DFT results

1. Sc5SiS4 (space group I4/m), H_{i}: r²SCAN binding energy Eb of one inserted H atom -0.64 eV, relaxation volume of one H interstitial 2.7 Å³, ΔM_tot of the cell on adding one H atom 0.00 μB